At the hybrid DFT (HSE06) level, Mo on Ti's site in rutile TiO2 (P42/mnm) (charge 0, spin 1, about C2h symmetry, nucleus: Ti with 6 O at 1.89 to 2.00 Å, 2.97 Å from the atom with the most spin, mean of 2 alike) (remark: hardly checked against measurements for such a metal) shows an isotropic ⁴⁷Ti hyperfine coupling a of -2.94 MHz and an axial ⁴⁷Ti hyperfine coupling b (A∥ = a + 2b) of 0.03 MHz.